Calculated properties

a Si dangling bond (backed by three O) with added OH near the interface of nitrided SiO2 on Si(001) (5.9 Å from interface 1 on the amorphous SiO$_2$ side) was studied in HISS (remark: one site in one model; the site was built around H, so may be tight; a lower structure may be missing; not checked against measurements), where its binding energy with respect to a gas-phase OH radical, positive when bound, with charge q = 0 before and after equals 5.69 eV, its binding energy (positive if bound) relative to a free OH radical (Fermi level at the VBM of Si) equals 5.31 eV, its binding energy (positive if bound) relative to a free OH radical (Fermi level at mid-gap of Si) equals 5.69 eV and its binding energy (positive if bound) relative to a free OH radical (Fermi level at the CBM of Si) equals 5.69 eV. Within r²SCAN, a Si dangling bond (backed by two Si and one O) with added OH near the interface of HfO2 on Si(001) (0.5 Å into the Si from interface 1, the upper (001) face of Si against HfO2) (remark: one site in one model; the site was built around H, so may be tight; a lower structure may be missing; not checked against measurements) is found to have a binding energy with respect to a gas-phase OH radical, positive when bound, with charge q = 0 before and after of 5.30 eV, a binding energy (positive if bound) relative to a free OH radical (Fermi level at the VBM of Si) of 5.30 eV, a binding energy (positive if bound) relative to a free OH radical (Fermi level at mid-gap of Si) of 5.30 eV and a binding energy (positive if bound) relative to a free OH radical (Fermi level at the CBM of Si) of 5.30 eV.